According to DFT-HSE06, CsK3Cl4 in Pm-3m (+1.6% biaxial strain in the (001) plane, other dimensions held) has a calculated band gap of 5.71 eV.
According to GW (G₀W₀@PBE), InGaAl2N4 in P-42m has a calculated band gap of 3.07 eV.
According to WC, TaW2Mo in No. 10 (+2% [010] uniaxial strain) has a calculated band gap of 0.00 eV.
According to DFT-PBEsol, Mn4N in P-43m (remark: doubtful) has a calculated band gap of 0.00 eV.
At the DFT-PBE level, calcite-type gallium orthoborate in No. 167 shows a calculated band gap of 4.25 eV.
According to PBEsol+D3(BJ), Sn2SSe2Te in No. 156 (+1% isotropic strain within the (0001) plane) has a calculated band gap of 0.00 eV.
According to r2SCAN+D4, Sb4S3Te3 in No. 12 has a calculated band gap of 0.00 eV.
According to DFT-r2SCAN, Zr2HfSiO8 in No. 65 (cell parameters taken from Zr2TiSiO8) has a calculated band gap of 3.16 eV.
At the AM05 level, Si3C2Ge in No. 8 (+1.5% isotropic strain within the (001) plane) shows a calculated band gap of 0.00 eV.
At the WC level, CoNiTe2 in P-3m1 shows a calculated band gap of 0.00 eV.
At the HSE06@PBE level, BaSrHf2O6 in No. 225 (+0.5% isotropic strain within the (111) plane) shows a calculated band gap of 5.31 eV.
According to DFT-r2SCAN, a sheet of Al6TeSe3S2 (cell parameters taken from Ga6TeSe3S2) has a calculated band gap of 2.26 eV.